Q: What does Boltzmann transport at a constant relaxation time (r2SCAN's bands fitted to HSE06's, with spin-orbit coupling) give for As₂S₃ (Pnma) (temperature: 600, bands: hse06, doping: 21)?
A: The Seebeck coefficient at 600 K and an electron concentration of 10²¹ cm⁻³ in the constant relaxation time approximation is -33 μV/K, the electron conductivity effective mass at n = 10²¹ cm⁻³ and 600 K is 0.59 m_e, the N_v*K* (n-type, n = 10²¹ cm⁻³, T = 600 K) is 0.9, the peak thermoelectric power factor (PF) for electrons at 600 K with a constant relaxation time of 10 fs is 26.7 μW/(cm K²), the peak thermoelectric power factor (PF) for electrons along the most favorable axis at 600 K with a constant relaxation time of 10 fs is 70.6 μW/(cm K²) and the n-type power factor anisotropy at 600 K (best-axis peak over worst-axis value at the same doping) is 51.7.

Q: What does Boltzmann transport at a constant relaxation time (r2SCAN's bands fitted to HSE06's, with spin-orbit coupling) give for dimorphite (As₄S₃) (temperature: 600, bands: hse06, doping: 21)?
A: The Seebeck coefficient at 600 K and an electron concentration of 10²¹ cm⁻³ in the constant relaxation time approximation is -84 μV/K, the electron conductivity effective mass at n = 10²¹ cm⁻³ and 600 K is 2.42 m_e, the N_v*K* (n-type, n = 10²¹ cm⁻³, T = 600 K) is 0.5, the peak thermoelectric power factor (PF) for electrons at 600 K with a constant relaxation time of 10 fs is 14.9 μW/(cm K²), the peak thermoelectric power factor (PF) for electrons along the most favorable axis at 600 K with a constant relaxation time of 10 fs is 30.8 μW/(cm K²) and the n-type power factor anisotropy at 600 K (best-axis peak over worst-axis value at the same doping) is 14.0.